Computed values

[DFT-r2SCAN] (010)-oriented KCN6O2 surface [P-1], 12.1 Å film: surface energy γ = 0.1 J/m2